First-principles data

Q: What does r2SCAN on HSE06 geometries give for the Mg-vacancy pair (Mg_Al–V_N) in AlN (charge +1, spin 1/2, about Cs symmetry, nucleus: N with 4 Al at 1.85 to 1.91 Å, 1.85 Å from the atom with the most spin, mean of 2 alike)?
A: The ¹⁴N nuclear quadrupole coupling constant is 0.47 MHz and the net spin within the atom's Voronoi cell is 0.033 electrons.

Q: What does r2SCAN on HSE06 geometries give for the Hf-Mg pair (Hf_Si–Mg_Si) in β-Si3N4 [P63/m, no. 176] (charge -1, spin 1/2, about Cs symmetry, nucleus: N with 3 Si at 1.75 to 1.77 Å, 2.86 Å from the atom with the most spin, mean of 2 alike)?
A: The ¹⁴N nuclear quadrupole coupling constant is -1.36 MHz and the net spin within the atom's Voronoi cell is 0.086 electrons.

Q: What does r2SCAN on HSE06 geometries give for Mn on Ga's site next to Zn on Ga's site in wurtzite GaN [P63mc] (charge -1, spin 2, about Cs symmetry, nucleus: N with 1 Mn at 1.89 Å, 2 Ga at 1.91 Å and 1 Zn at 2.09 Å, 1.89 Å from the atom with the most spin) (remark: the sign means little, as η is near 1)?
A: The ¹⁴N nuclear quadrupole coupling constant is 0.97 MHz.

Q: What does r2SCAN on HSE06 geometries give for the vacancy-H pair (V_N–H_i) in c-BN (charge +1, spin 1/2, about C3v symmetry, nucleus: N with 4 B at 1.49 to 1.58 Å, 2.98 Å from the atom with the most spin, mean of 3 alike)?
A: The ¹⁴N nuclear quadrupole coupling constant is -0.34 MHz and the net spin within the atom's Voronoi cell is 0.020 electrons.